Compound & System & Method & Remark & net Ru gain per ALD cycle at a substrate temperature of 400 °C [atoms/nm²] \\
\hline
Ru thermal ALD on Ru(0001) with RuOF4 as the precursor and N2H4 as the co-reactant & doses: 10 Pa for 2 s then 100 Pa for 10 s, with 5 s purges & a mean-field microkinetic model on rev-vdW-DF2 (worse than guessing on published processes) & this model missed its lab check; by-products leave only because the model's crowding weakens their binding; self-limited growth & 0.58 \\